GaBr2O4(ClO2) (space group P2_1) by r2SCAN -> E_form -0.22 eV per atom
CsClF2 (space group R-3m) by HSE06 (remark: without LO-TO splitting) -> ω_max(Γ) 474 cm⁻¹
ScAl3(BO3)4 (space group R32) by DD-r2SCANH -> calculated bandgap energy 7.69 eV
TlSbO3 (space group Fd-3m) by HSE06, on the structure from r2SCAN+rVV10 -> HSE06 electronic dielectric constant 5.44